Fddd TiGe2(111) on Fm-3m Mg2Sn(110); r2SCAN+rVV10 with HSE06 band edges (remark: this method failed a lab check: a barrier's change between two metals on one substrate); Schottky barrier Φ_n: 0.19 eV; Schottky barrier Φ_p: -0.15 eV
Ag3Ti on amorphous HfO2; r2SCAN (remark: a learned potential made the glass; this method failed a lab check: effective work function on HfO₂); eWF: 3.770 eV